DFT results

At the transition-state theory on r2SCAN+rVV10 level, the reaction O-H* + HfCl4 → O-HfCl3* + HCl at a full inhibitor layer of dichlorodimethylsilane (bound by SiMe2Cl2 + H* → SiC2H6Cl* + HCl; 2.8 per nm²) on amorphous SiO2 with 4.1 OH per nm² (1.45 nm² cell, gas at 10 Pa) (remark: not checked against measurements; one patch of a glass that a learned potential made; the slab has a lower form; with estimated vibrations) shows a log10 of the net rate per site in s⁻¹, ignoring competing reactions (150 °C) of -2.8, a log10 of the net rate per site in s⁻¹, ignoring competing reactions (250 °C) of -2.4 and a log10 of the net rate per site in s⁻¹, ignoring competing reactions (350 °C) of -2.1.